When an O vacancy near the interface of SiO2 on the polar faces of 4H-SiC (5.6 Å into the amorphous SiO2 from interface 2, the C face, (000-1), of 4H-SiC against SiO2, total charge 0, reaction: Si-Si + H2 → Si-H + H-Si) is calculated with r²SCAN (remark: one path at one site in one model; not checked against measurements), the Ea,fwd is 2.44 eV, the activation energy for the reverse reaction, Ea,r is 2.88 eV and the energy difference between final and initial states, E_f − Ei is -0.44 eV.
When a Ga dangling bond (backed by three As) near the interface of Al2O3 on In0.5Ga0.5As(110) (1.2 Å into the In0.5Ga0.5As from interface 1, the upper (110) face of In0.5Ga0.5As against Al2O3, total charge 0, reaction: Ga-H → bare Ga + H in a nearby bond) is calculated with HSE06 (remark: one path at one site in one model; the bonds that change differ from those named; an end point may not be fully relaxed; not checked against measurements), the Ea,fwd is 1.54 eV, the activation energy for the reverse reaction, Ea,r is 0.48 eV and the energy difference between final and initial states, E_f − Ei is 1.06 eV.
We ran RPBE on dangling bond on a silicon atom with two Si and one O nearest neighbors, in the vicinity of the HfO2/Si(001) interface (0.4 Å into the Si from interface 1, the upper (001) face of Si against HfO2, total charge 0, reaction: Si-H + NH3 → Si-NH2 + H2) (remark: one path at one site in one model; not checked against measurements) and found that its Ea,fwd is 1.30 eV.
When an interfacial O vacancy in the SiO2/Si(001) model 3 (0.1 Å into the amorphous SiO2 from interface 1, total charge 0, reaction: Si-Si + H2O → Si-OH + H-Si) is calculated with HISS (remark: one path at one site in one model; not checked against measurements), the Ea,fwd is 1.89 eV, the activation energy for the reverse reaction, Ea,r is 2.70 eV and the energy difference between final and initial states, E_f − Ei is -0.81 eV.
We ran HSE06 on dangling bond on a silicon atom with two Si and one O nearest neighbors, in the vicinity of the HfSiO4/Si(001) interface (0.6 Å into the Si from interface 2, the lower (001) face of Si against HfSiO4, total charge 0, reaction: Si-Cl + H2O → Si-OH + HCl) (remark: one path at one site in one model; the molecule starts bonded to another atom; more than one step, with one saddle converged; not checked against measurements) and found that its Ea,fwd is 1.59 eV.